CuAu3 (Pm-3m), (211) surface
functional: r²SCAN
work function: 5.0 eV